Calculated properties

rev-vdW-DF2 run on clean Mo(110), ordered monolayer of the phosphonic acid C6H2F5O3P (R-PO(OH)2 → RPO3H* + ½ H2, R = pentafluorophenyl), 2.86 molecules per nm², 1 per cell (remark: this kind of calculation missed its lab check; such changes were mostly too negative) finished: change in work function on coating = -0.77 eV
r²SCAN+rVV10 run on initially unpassivated GaAs(110) with fluorine adsorbed to an areal density of 11.8 atoms/nm², 1.35 nm² cell (remark: a rebuilt layer, which a real surface needn't reach; from a provisional projection) finished: mean F-Ga ICOHP (added F bonded to 2 Ga) = -4.62 eV, mean F-Ga bond order ICOBI (added F bonded to 2 Ga) = 0.40
DD-PBE0 on r²SCAN+rVV10 geometries run on perovskite SrZrO3 with 1 Zn for Zr and 2 Ta for Zr in 8 formula units, lowest arrangement found, stress-free, space group P-1 (remark: not checked against measurements) finished: computed band gap = 4.62 eV
HISS run on O_i near the SiO2/Si0.75Ge0.25(001) interface, Si0.75Ge0.25 coherently strained to Si, 1.2 Å into the Si0.75Ge0.25 from interface 2, bonded to 2 Si at charge 0 (remark: one site in one model; shallow levels aren't counted) finished: stable charge across the gap of Si0.75Ge0.25 = 0.00 e
HSE06-D3(BJ)//r²SCAN+rVV10 run on dimer-reconstructed Ge(100)-(2×1) surface with each dimer atom capped by one H, etch step (*Ge)2(*GeH)GeCl + Cl(g) → (*Ge)2GeCl2 + *GeH• (Cl• breaking the Ge-Ge dimer bond), 1.28 nm² cell (remark: this method missed its lab check on barriers; a barrierless path may exist; a lower path may exist; its electronic state is in doubt; semilocal DFT tends to lower or remove radicals' barriers; the etchant has already bound at the start; the saddle may be that of another motion) finished: activation barrier (from the start of the path) = 0.23 eV, overall barrier (largest rise from any state to a later one) = 0.23 eV
HSE06-D3(BJ)//r²SCAN+rVV10 with a CCSD(T) cluster correction run on β-phase Si3N4(0001) with surface group densities of 6.0 nm⁻² (NH2) and 6.0 nm⁻² (NH), reaction N-SiH2(NHtBu)* + NH2 → N-SiH2(NH2)* + NHtBu (ligand's substitution by a radical; following N-H* + SiH2(NHtBu)2 → N-SiH2(NHtBu)* + tBuNH2; the grafted Si is bonded to one NH of the surface), 1.50 nm² cell (remark: not checked against measurements; the surface has already gained unpaired spins) finished: adsorption energy before reaction (negative if bound) = 0.01 eV
r2SCAN run on baddeleyite-type hafnia, vacancy–silicon defect pair (V_O–Si_Hf), on the O site with 3 Hf neighbours at a mean 2.08 Å, net spin 0 μB at charge 0 and 1 μB at charge -1 (remark: one vibration describes it poorly; from an extrapolated curve; such barriers missed their lab check, and real ones can be far lower) finished: classical capture barrier from the configuration-coordinate curves (electron capture at charge 0) = 0.11 eV, Marcus capture barrier (electron capture at charge 0) = 0.02 eV
HSE06 run on SiO2 on pseudomorphic Si0.5Ge0.5(001) with the in-plane lattice constant of Si, Si dangling bond (backed by two Si and one Ge, a centre of the Pb family) with added F near the interface, 0.9 Å into the Si0.5Ge0.5 from interface 1 (remark: one site in one model; the site was built around H, so may be tight; a lower structure may be missing; the passivant doesn't stay bonded at the defect; the defect moves or rebonds away from this site; its rebonding leaves an atom further out short of a bond; not checked against measurements) finished: binding energy (positive if bound) relative to a free F atom (charge -1 before and after) = 3.62 eV
transition-state theory on rev-vdW-DF2//r²SCAN+rVV10 run on Si(100)-(2×1), with one Br on each dimer atom, etch step (*Si)2(*SiBr)SiBr + MeOH(g) → (*Si)2(*SiBr)Si(OCH3) + HBr(g) (MeOH replacing Br), 1.18 nm² cell (remark: r2SCAN+rVV10 missed its lab check on barriers; this method's largest rise lies between other states) finished: log10 of the rate of crossing the barrier in s⁻¹ (from the gas at 1 Torr, per free site, 25 °C) = -10.1, log10 of the rate of crossing the barrier in s⁻¹ (from the gas at 1 Torr, per free site, 250 °C) = -5.5, log10 of the rate of crossing the barrier in s⁻¹ (from the gas at 1 Torr, per free site, 600 °C) = -3.0, log10 of the rate constant of crossing the barrier in s⁻¹ (from the adsorbed state, 25 °C) = -3.5, log10 of the rate constant of crossing the barrier in s⁻¹ (from the adsorbed state, 250 °C) = 2.1
r2SCAN run on near-interface Si dangling bond with three Si back-bonds at HfSiO4/Si(001), 0.5 Å into the Si from interface 2, the lower (001) face of Si against HfSiO4, total charge -1, reaction: Si-H → H in one of that atom's back bonds (remark: one path at one site in one model; a carrier stays in the bands, so the reacting atoms have another charge; the same calculation in HSE06 missed its lab check) finished: forward barrier = 1.58 eV, reverse barrier = 0.13 eV, reaction energy (final less initial state) = 1.46 eV
r2SCAN run on beta-Ga2O3 in C2/m, Hf on Ga's site next to a vacancy of Ga, on the Ga site with 4 O neighbours at a mean 1.84 Å and the Ga site with 4 O neighbours at a mean 1.84 Å, net spin 1 μB at charge -1 and 0 μB at charge -2, in a metastable form at charge -2 (remark: it has rearranged away from the named sites; one charge is never the lowest (negative U); this method missed its lab check) finished: transition level above valence band (-1/-2) = 1.33 eV, transition level below conduction band (-1/-2) = 1.69 eV
optB88-vdW//rev-vdW-DF2 run on reaction Rh(acac)(cod)* → Rh(acac)* + cod* on Rh(111) precovered with 5.1 O per nm², 1.57 nm² cell, acac: acetylacetonate, cod: 1,5-cyclooctadiene (remark: the same calculation in rev-vdW-DF2 missed its lab check on clean surfaces' barriers; the barrier may be far too high, as the path may not begin at the reactant's lowest pose; any barrier to entering the layer is left out; only an estimate, as no saddle converged) finished: energy of the transition state relative to the gas-phase reactant = -0.09 eV
HSE06 (relaxed in HSE06) run on O interstitial in amorphous InGaZnO4 (cooling rate 270 K/ps), at a site where it rests at charge 0 as a peroxide ion, with O bonded to Zn at 1.94 Å, Zn at 1.98 Å, and O bonded to Zn at 1.93 Å, In at 2.15 Å, Fermi level at the conduction band minimum, against ½O2 (remark: a learned potential made the glass; not checked against measurements, and a related check on crystals missed; one site in one model; includes a lasting rearrangement of the glass) finished: formation energy (charge -2) = -0.67 eV
DD-RSH-CAM run on monoclinic Al7GaN8 in #8, calcium-for-aluminum substitution, an ordered alloy, on the 2a site with 4 N neighbours at a mean 1.90 Å finished: distance from the Ca atom to its nearest neighbour, N (charge +2) = 2.20 Å, displacement of the Ca atom from the lattice site (charge +2) = 0.15 Å, distance from the Ca atom to its nearest neighbour, N (charge +1) = 2.18 Å, displacement of the Ca atom from the lattice site (charge +1) = 0.15 Å, distance from the Ca atom to its nearest neighbour, N (charge 0) = 2.18 Å, displacement of the Ca atom from the lattice site (charge 0) = 0.12 Å
HSE06 run on cubic gallium(III) phosphide, vacancy–silicon defect pair (V_Ga–Si_Ga), charge +1, spin 3/2, about Cs symmetry, nucleus: P with 1 Si at 2.26 Å and 2 Ga at 2.40 Å, 3.87 Å from the atom with the most spin (remark: the ground state is unsure) finished: net spin on the atom (in its Voronoi cell) = 0.252 electrons, net s spin on the atom (in its PAW sphere) = 0.027 electrons, net p spin on the atom (in its PAW sphere) = 0.133 electrons, net d spin on the atom (in its PAW sphere) = 0.001 electrons
HSE06 on r²SCAN geometries run on amorphous Ga-Zn oxide (Ga:Zn = 1:5), Zn atom (bonded to 4 O; 3.93 Å from the defect) (the higher in coupling of 2 such) at an O vacancy holding one H (charge +1; as H on metal; the missing O was bonded to 1 Ga and 3 Zn; nearest metals Zn at 1.7 Å, Zn at 2.1 Å, Zn at 2.2 Å, Ga at 3.0 Å and Zn at 3.4 Å) (remark: such values missed their lab check; a learned potential made the glass) finished: quadrupole coupling C_Q of ⁶⁷Zn = 18.9 MHz
r²SCAN + transition-state theory with a kT/h prefactor run on Si dangling bond back-bonded to two Si and one O near the HfO2/Si(001) interface, 0.4 Å into the Si from interface 1, the upper (001) face of Si against HfO2, total charge 0, reaction: Si• + H2S → Si-SH + H (remark: one path at one site in one model; the bonds that change differ from those named; the released atom ends up bonded, not free; not checked against measurements) finished: log10 of the zero-point-corrected reverse rate per second (at 125 °C) = 8.4, log10 of the zero-point-corrected reverse rate per second (at 400 °C) = 10.5
HSE06-D3(BJ)//r²SCAN+rVV10 run on GaN(10-10) surface with one NH2 bonded to each topmost Ga atom and one H to each topmost N atom, reaction N-H* + TiCl4 → N-TiCl3* + HCl (first ligand exchange), 0.99 nm² cell (remark: r2SCAN+rVV10 missed its lab check on barriers; a higher saddle may lie on the way) finished: activation barrier (largest rise from a minimum to a saddle) = 0.94 eV, transition-state energy (relative to the separated reactants) = -1.20 eV, reverse barrier (from an intermediate) = 0.75 eV, overall barrier (largest rise from any state to a later one, desorption included) = 1.14 eV
HSE06 run on zincblende indium(III) phosphide, indium antisite on the phosphorus site, charge -1, spin 1/2, about Cs symmetry, nucleus: P with 4 In at 2.54 to 2.61 Å, 4.14 Å from the atom with the most spin, mean of 2 alike (remark: the isotropic part lacks core polarization) finished: isotropic ³¹P hyperfine coupling a = 71.3 MHz, axial ³¹P hyperfine coupling b (A∥ = a + 2b) = 14.0 MHz
PBEsol run on a-SiO2 surface at a coverage of 4.1 OH/nm², band of the Si-O stretch of OH bonded to Si (mixed with the bend of OH bonded to Si; motion of the slab's own bonds; the higher in wavenumber of 2 such; one mode per cell) at the reacting site after the step O-H* + SiMe3(OEt) → O-SiMe2(OEt)* + CH4, 1.5 nm² cell (remark: such values missed their lab check in r2SCAN+rVV10; one small patch, and a learned potential made the glass; the product may have lower forms) finished: harmonic wavenumber = 992 cm-1
r²SCAN+rVV10 run on hydroxylated monoclinic ZrO2(001) with 7.5 μ-OH per nm², after adsorbing 3.7 HF/nm², reaction HF(g) → HF(surface, split or whole), 1.07 nm² cell (remark: not checked against measurements) finished: mean reaction energy (from zero up to this coverage) = -1.55 eV, mean reaction energy (from 1.9 per nm² up to this coverage) = -1.45 eV
r²SCAN ΔSCF on r²SCAN+rVV10 geometries run on distorted cubic TaN(100) without adsorbates, N atom (bonded to 2 C and Hf, and to Ta of the surface; N-C 1.47 Å, N-Hf 2.29 Å, N-surface Ta 2.30 Å; one of 2 alike) of intact adsorbed Hf(NMe2)4, coverage 0.65 per nm² (remark: not checked against measurements; the thin slab distorts; the surface is metastable, as it has a lower form; the slab is probably too thin, so it may be 0.4 eV off) finished: initial-state part of the N 1s shift (relative to N bonded to 2 C and Hf in gaseous Hf(NMe2)4, after adding the adsorbate-free surface's work function) = 1.46 eV
LAK on r²SCAN geometries run on amorphous In-Ga-Zn oxide (In:Ga:Zn = 1:2:1), In atom (bonded to 6 O at 2.18 to 2.28 Å), defect-free, quenched sample 6 (remark: such values missed their lab check, which had only other elements; a learned potential made the glass) finished: quadrupole coupling C_Q of ¹¹⁵In = 148 MHz
LAK on r²SCAN geometries run on amorphous In-Ga-Zn-O (In:Ga:Zn = 2:1:2), O atom (bonded to 1 In, 1 Ga and 1 Zn; 3.68 Å from the defect) at interstitial H (charge +1; as a hydroxyl; nearest metals Zn at 2.5 Å, In at 2.7 Å, Zn at 2.7 Å, In at 2.8 Å and In at 3.5 Å) (remark: such values missed their lab check; a learned potential made the glass; includes a lasting rearrangement of the glass) finished: quadrupole coupling C_Q of ¹⁷O = 4.20 MHz